Simulation summary

Within rev-vdW-DF2, the reaction Ru(PhEt)(chd)* → Ru(cyclo[C(CH2CH2)CHCHCHCHCH])(chd)* + H* on Ru(10-15) precovered with 5.9 O per nm² (1.69 nm² cell, PhEt: ethylbenzene, chd: 1,3-cyclohexadiene) (remark: the layer rearranges into a higher form than its reference, and a lower one may exist; the search may have missed a lower arrangement of the layer) is found to have a stretched C-H bond length in the TS geometry (bond breaking) of 1.60 Å, a magnitude of the imaginary frequency at the transition state in the rigid-slab approximation of 683 cm⁻¹, a net Bader charge on the adsorbate in the activated complex of -0.41 e and a zero-point energy correction to the forward activation energy of -0.13 eV.

Within rev-vdW-DF2, the reaction Ir(EtCp)(cod)* → Ir(cyclo[C(CH2CH2)CHCHCHCH])(cod)* + H* on Ir(100) (cod: 1,5-cyclooctadiene) is found to have a stretched C-H bond length in the TS geometry (bond breaking) of 1.44 Å, a magnitude of the imaginary frequency at the transition state in the rigid-slab approximation of 869 cm⁻¹, a net Bader charge on the adsorbate in the activated complex of 0.12 e and a zero-point energy correction to the forward activation energy of -0.17 eV.